{"compound": "Hf4V3C3Cl8", "space_group": "P-3m1", "method": "DFT-r2SCAN", "E_f [eV atom⁻¹]": -1.55}
{"compound": "rhombohedral ZnAlAsSe", "space_group": "R3m, #160", "system": "temperature: 300, grain: 20", "method": "Boltzmann equation in PET-MAD, on a structure that the potential relaxed and DFT didn't", "isotropic average of the lattice thermal conductivity κ_l at 300 K from MLP-based BTE calculations [W/m-K]": 17.44, "BTE-calculated κ_latt in the direction of easiest heat flow at 300 K (ML interatomic potential) [W/m-K]": 19.84, "smallest eigenvalue of κ_lat (ML potential, phonon BTE, T = 300 K) [W/m-K]": 12.65, "κ_L,max/κ_L,min at 300 K (MLIP, BTE)": 1.57, "isotopically pure mean κ_L at 300 K (MLIP, BTE) [W/m-K]": 18.07, "MLIP-BTE average phonon linewidth normalized by frequency at 300 K [%]": 0.71}
{"compound": "rhombohedral ThMo6Se2S6", "space_group": "R-3, #148", "method": "DFT-r2SCAN", "ρ [g/cm3]": 6.79, "signed distance to the hull of all other phases (positive above) [meV atom⁻¹]": 37, "cohesive energy (E_coh) [eV atom⁻¹]": 5.17}
{"compound": "orthorhombic MgSc2Zr2N5", "space_group": "Immm, #71", "system": "spin-orbit: if heavy", "method": "DFT-r2SCAN", "r2SCAN electron-phonon resistivity at 300 K in the lowest-resistivity direction, including any SOC correction [μΩ cm]": 17.00, "ratio of worst-direction to best-direction resistivity in r2SCAN, after any SOC correction": 2.34, "phonon-limited resistivity at 77 K from the Ziman formula (r2SCAN, including any spin-orbit correction) [μΩ cm]": 1.29, "phonon-limited (1/ρ)(dρ/dT) at T = 300 K [% per K]": 0.481, "Drude relaxation time at 300 K (r2SCAN, with any spin-orbit correction) [fs]": 14.3, "Drude plasma energy at the r2SCAN level, with any correction for the spin-orbit interaction [eV]": 3.91}
{"compound": "rhombohedral ordered Sn0.5Ge0.5Te(01-12) surface", "space_group": "R3m, #160", "method": "DFT-r2SCAN", "surface formation energy [J m⁻²]": 0.23}
{"compound": "tetragonal BaZnPF", "space_group": "P4/nmm, #129", "method": "DFT-HSE06", "calculated electronic band gap [eV]": 1.24}
{"compound": "monoclinic CsHgGaTe3", "space_group": "C2/c, #15", "method": "r2SCAN+rVV10", "magnetic moment per atom [Bohr magnetons per atom]": 0.00}
{"compound": "triclinic CuGeF6", "space_group": "P-1, #2", "system": "temperature: 300", "method": "Boltzmann equation in PET-MAD, on a structure that the potential relaxed and DFT didn't", "MLIP-BTE fraction of phonon thermal conductivity arising from intermode tunneling at 300 K [%]": 7.67, "fraction of the scattering of heat-carrying phonons arising from four-phonon (4ph) processes at 300 K in a Boltzmann transport calculation with a machine learning interatomic potential (MLIP) [%]": 13.8, "phonon MFP at 50% of cumulative κ_L at 300 K from the Boltzmann transport equation with an MLIP [nm]": 12.5, "lattice thermal conductivity κ_a at 300 K (Boltzmann transport, ML potential) [W/m-K]": 4.00, "MLIP-based phonon thermal conductivity in the b direction at 300 K from Boltzmann transport theory [W/m-K]": 3.94, "c-axis phonon thermal conductivity κ_ph at T = 300 K (Boltzmann transport equation, MLFF) [W/m-K]": 6.03}
{"compound": "Ca4HfTi3Si4O20", "space_group": "P-1", "system": "(120) surface", "method": "DFT-r2SCAN", "surface formation energy [J m⁻²]": 0.82}
{"compound": "tetragonal ScNb4C4H", "space_group": "I4/m, #87", "method": "DFT-r2SCAN", "E_f [eV atom⁻¹]": -0.71}
{"compound": "monoclinic YScTe2Se2", "space_group": "P2_1/c, #14", "method": "DFT-r2SCAN", "modulus of rigidity (G) [GPa]": 23, "tensile modulus [GPa]": 60}
{"compound": "cubic ZnAl3", "space_group": "Pm-3m, #221", "system": "spin-orbit: if heavy", "method": "anisotropic Eliashberg theory in r2SCAN", "anisotropic Migdal–Eliashberg critical temperature T_c (r²SCAN, SOC-corrected where applicable) [K]": 1.3}
{"compound": "orthorhombic TaO(AsO4)", "space_group": "P2_12_12_1, #19", "method": "DFT-r2SCAN", "cell volume per atom [Å³/atom]": 15.2}
{"compound": "Ag2Sn2Te3", "space_group": "R-3m", "system": "(01-18) surface", "method": "r2SCAN+rVV10", "surface formation energy [J m⁻²]": 0.37}
{"compound": "Sr2CaGa8", "space_group": "Immm", "system": "(107) surface", "method": "DFT-r2SCAN", "surface formation energy [J m⁻²]": 0.85}
{"compound": "tetragonal LiPN2", "space_group": "I-42d, #122", "system": "temperature: 300, mass of: Li, mass: 1.0", "method": "Boltzmann equation in the hybrid HSE06, with Li's mass set to 1", "relative coherence contribution to the lattice thermal conductivity at 300 K (BTE, HSE06, mass of one element modified) [%]": 0.41, "proportion of heat-carrying phonon scattering due to 4-phonon interactions at 300 K (Peierls-Boltzmann equation, HSE06 hybrid functional, one element assigned a different mass) [%]": 1.3, "median mean free path for heat conduction at 300 K from the phonon Boltzmann equation with HSE06 and a modified mass for one element [nm]": 196.5, "κ_L along a at 300 K (HSE06 BTE, one element's mass changed) [W/m-K]": 114.90, "HSE06 phonon thermal conductivity in the b direction at 300 K from Boltzmann transport theory with one element's mass artificially altered [W/m-K]": 114.90, "c-axis lattice thermal conductivity κ_l at T = 300 K from Boltzmann transport with the HSE06 hybrid functional and a modified mass for one element [W/m-K]": 139.95}
{"compound": "tetragonal Ag2CdSnTe4", "space_group": "I-4, #82", "system": "temperature: 300", "method": "derived from AMSET without the carriers' screening of phonons (r2SCAN's bands fitted to HSE06's, with spin-orbit coupling), and from the phonons' Boltzmann equation (r2SCAN)", "p-type zT_max at 300 K using the computed κ_lat": 0.20}
{"compound": "hexagonal Nb3Re2N4", "space_group": "P6_3/mmc, #194", "system": "spin-orbit: if heavy", "method": "the Boltzmann equation for a metal (on r2SCAN's electron-phonon coupling, with PBEsol's spin-orbit correction)", "r2SCAN electron-phonon resistivity at 300 K, SOC-corrected where applicable [μΩ cm]": 34.54, "r2SCAN electron-phonon resistivity at 300 K in the lowest-resistivity direction, including any SOC correction [μΩ cm]": 29.62, "ratio of worst-direction to best-direction resistivity in r2SCAN, after any SOC correction": 1.74, "electron mean free path λ at 300 K (r2SCAN, with any SOC correction) [nm]": 9.9, "Drude transport lifetime τ_tr at T = 300 K [fs]": 16.8, "ρ(300 K) for 8 nm × 8 nm wire (r2SCAN, SOC-corrected where applicable) [μΩ cm]": 47.7}
{"compound": "orthorhombic Cu2ZnTi2Ta2O12", "space_group": "Pnn2, #34", "method": "r2SCAN+U with the gap of HSE06, with independent particles", "extinction coefficient k of the film at 193 nm": 1.15, "film refractive index at 193 nm": 2.25}
{"compound": "trigonal Zn2InPSe2", "space_group": "P3m1, #156", "method": "DD-r2SCANH with spin-orbit coupling", "DD-r²SCANH E_g(min. direct) − E_g(fundamental) [eV]": 0.00}
{"compound": "scheelite-type RbTcO4", "method": "DFT-r2SCAN", "bulk modulus B [GPa]": 22}
{"compound": "trigonal Cu6In5AlO12", "space_group": "P-31m, #162", "method": "r2SCAN+U", "magnetic moment per atom [Bohr magnetons per atom]": 0.00}
{"compound": "monoclinic Fe2VO5", "space_group": "C2/c, #15", "method": "r2SCAN+U", "modulus of rigidity (G) [GPa]": 90, "tensile modulus [GPa]": 235}
{"compound": "YBiO4", "space_group": "P2/c", "method": "perturbation theory (r2SCAN)", "ε_∞ used in AMSET": 5.5}